Computed values

Al2NiTm [Cmcm] by r2SCAN => shear modulus 67.1 GPa, Young's modulus 166 GPa, Poisson ratio 0.23, density 6.86 g/cm³, hydrostatic bulk modulus 102 GPa, universal anisotropy index 0.56
GaLiCs2As2 [Ibam] by r²SCAN+rVV10 shifted to the HSE06 gap => calculated onset above band gap 0.30 eV, onset of direct absorption at 10 per μm 2.56 eV, direct absorption at 589 nm 1.3 per μm, efficiency of an ideal solar cell 0.5 μm thick by direct absorption 18.0 %
Ca2NiSi2 [C2/m] by r2SCAN => elastic constant (C11) 98.0 GPa, elastic constant (C12) 48.8 GPa, elastic constant (C13) 36.1 GPa, elastic constant (C22) 101 GPa, elastic constant (C23) 54.9 GPa, elastic constant (C33) 123 GPa
CuBaSi4O10 [P4/ncc] by r2SCAN => bulk over shear modulus 3.10, longitudinal sound speed 6.20 km/s, transverse sound speed 2.94 km/s, mean sound speed 3.31 km/s, Debye temperature 407 K, minimum lattice thermal conductivity 1.1 W/(m K)
Ga2Ni6N [P4/mmm] by r2SCAN => magnetisation 0.032 T, spin polarisation at Fermi level -15 %
NiSrAs [P63/mmc] by r2SCAN => mean Bader charge (Sr) 1.39 e, mean Bader charge (Ni) -0.30 e, mean Bader charge (As) -1.09 e
Pu3PdRb2O12 [R-3] by r²SCAN+U => sizes of spin moments (with spin-orbit coupling, Pu) 1.82 μB, net spin moment (with spin-orbit coupling) 5.70 μB per formula unit
GaIrFeZr [F-43m] by r2SCAN => electrons per atom (filled shells, Zr 4d) 3.2, band centre from the Fermi level (filled shells, Zr 4d) -2.89 eV, electrons per atom (filled shells, Fe 3d) 6.8, band centre from the Fermi level (filled shells, Fe 3d) -2.29 eV, electrons per atom (filled shells, Ir 5d) 8.0, band centre from the Fermi level (filled shells, Ir 5d) -3.17 eV